TaCo3 (P63/mmc), (10-10) surface, 8.8 Å film
functional: PET-OMat-S (machine-learned potential)
γ_surf: 2.59 J/m2

Ca3Ir2B (C2/c), (100) surface, 9.0 Å film
functional: r²SCAN+SOC
remark: doubtful: it includes the strain energy of another functional's geometry
γ_surf: 1.16 J/m2

Zr2TiAu (P4/mmm), (110) surface, 8.8 Å film
functional: HSE06 hybrid DFT
remark: doubtful: it includes the strain energy of another functional's geometry
γ_surf: 1.67 J/m2

Nb2Ni2GeSi (010) surface (Pmc2_1, orthorhombic), film 14.2 angstroms in thickness
functional: HSE12s
remark: doubtful: it includes the strain energy of another functional's geometry
γ_surf: 2.67 J/m2

La2FeSnO6 (11-20) surface (R-3, rhombohedral), film 11.6 angstroms in thickness
functional: DFT (PBEsol)
remark: not the ground state
γ_surf: 0.61 J/m2

TaVMoC2 (11-20) surface (R3m, rhombohedral), film 6.0 angstroms in thickness
functional: N12
remark: doubtful: it includes the strain energy of another functional's geometry
γ_surf: 3.36 J/m2

HgSe (001) surface (Pmmn, orthorhombic), film 6.4 angstroms in thickness
functional: PBEsol+D3
remark: doubtful: it includes the strain energy of another functional's geometry
γ_surf: 0.52 J/m2

MgHfAs2 (R-3m), (11-20) surface, 7.6 Å film
functional: DFT-LDA
remark: doubtful: it includes the strain energy of another functional's geometry
γ_surf: 1.19 J/m2

Ti3Rh2Pd (101) surface (P4/mmm, tetragonal), film 11.2 angstroms in thickness
functional: DFT (PBEsol)
γ_surf: 2.28 J/m2

CaRu2CP (100) surface (Cmcm, orthorhombic), film 5.7 angstroms in thickness
functional: DFT (PBEsol)
γ_surf: 1.89 J/m2

RbBS3 (001) surface (P2_1/c, monoclinic), film 5.6 angstroms in thickness
functional: r²SCAN+D3(BJ)
γ_surf: 0.36 J/m2

InAlPSb (P3m1), (11-20) surface, 10.6 Å film
functional: HSE06 hybrid DFT
γ_surf: 0.39 J/m2

YSc4 (I4/mmm), (110) surface, 4.7 Å film
functional: rev-vdW-DF2
remark: doubtful: it includes the strain energy of another functional's geometry
γ_surf: 1.15 J/m2

TiPt2Al (110) surface (P4/mmm, tetragonal), film 8.0 angstroms in thickness
functional: r²SCAN+SOC
remark: doubtful: it includes the strain energy of another functional's geometry
γ_surf: 1.82 J/m2

Ta5Mo (Cmmm), (010) surface, 6.9 Å film
functional: DFT (PBEsol)
γ_surf: 2.73 J/m2

MnFe7 (100) surface (I4/mmm, tetragonal), film 9.9 angstroms in thickness
functional: BEEF-vdW
remark: doubtful: it includes the strain energy of another functional's geometry
γ_surf: 2.57 J/m2

Au5CuSn6 (11-20) surface (P-31m, trigonal), film 11.2 angstroms in thickness
functional: MACE-MPA-0 (machine-learned potential)
γ_surf: 0.50 J/m2

LuBiO4 (001) surface (P2/c, monoclinic), film 10.8 angstroms in thickness
functional: vdW-DF2
remark: doubtful: it includes the strain energy of another functional's geometry
γ_surf: 0.99 J/m2

BaIr2As2 (101) surface (I4/mmm, tetragonal), film 15.4 angstroms in thickness
functional: HSE06 hybrid DFT
remark: doubtful: it includes the strain energy of another functional's geometry
γ_surf: 0.81 J/m2

Ni2Cu2Al3 (11-20) surface (R3m, rhombohedral), film 6.7 angstroms in thickness
functional: HSE06 hybrid DFT
remark: doubtful: it includes the strain energy of another functional's geometry
γ_surf: 1.38 J/m2

CaV2O6 (C2/c), (001) surface, 11.1 Å film
functional: WC
remark: doubtful: it includes the strain energy of another functional's geometry
γ_surf: 0.60 J/m2

ScInN2 (010) surface (Pmma, orthorhombic), film 8.1 angstroms in thickness
functional: SCAN+rVV10
remark: doubtful: it includes the strain energy of another functional's geometry
γ_surf: 2.44 J/m2

CaIrSn3 (I4mm), (100) surface, 9.5 Å film
functional: HSE06 hybrid DFT
remark: doubtful: it includes the strain energy of another functional's geometry
γ_surf: 0.68 J/m2

GaTaO4 (001) surface (C2/m, monoclinic), film 6.4 angstroms in thickness
functional: PET-MAD-S 1.6+D3(BJ) (machine-learned potential)
γ_surf: 0.72 J/m2

MnCo3Ga4 (110) surface (P4/mmm, tetragonal), film 7.9 angstroms in thickness
functional: HSE06 hybrid DFT
remark: doubtful: it includes the strain energy of another functional's geometry
γ_surf: 0.93 J/m2

NbAu2 (001) surface (Cmcm, orthorhombic), film 9.6 angstroms in thickness
functional: SOGGA
remark: doubtful: it includes the strain energy of another functional's geometry
γ_surf: 1.39 J/m2

CoIn2 (101) surface (I4/mcm, tetragonal), film 6.3 angstroms in thickness
functional: DFT (PBEsol)
remark: doubtful: the cells may differ in a second way, such as a distortion that only some of them made, so their differences needn't come from the stated change
γ_surf: 1.02 J/m2

Sr3Ga4 (010) surface (Immm, orthorhombic), film 11.8 angstroms in thickness
functional: HSE06 hybrid DFT
remark: doubtful: it includes the strain energy of another functional's geometry
γ_surf: 0.80 J/m2

Cu11Al (10-10) surface (P-62m, hexagonal), film 7.6 angstroms in thickness
functional: BEEF-vdW
remark: doubtful: it includes the strain energy of another functional's geometry
γ_surf: 1.53 J/m2

Cd4S3Te (11-20) surface (R3m, rhombohedral), film 6.3 angstroms in thickness
functional: MACE-MPA-0 (machine-learned potential)
γ_surf: 0.27 J/m2

RbAgC2 (110) surface (P4/mmm, tetragonal), film 15.8 angstroms in thickness
functional: HISS
remark: doubtful: it includes the strain energy of another functional's geometry
γ_surf: 0.14 J/m2

Sc3AgAl3Ge2 (10-10) surface (P-62m, hexagonal), film 5.8 angstroms in thickness
functional: r²SCAN+D3(BJ)
γ_surf: 1.46 J/m2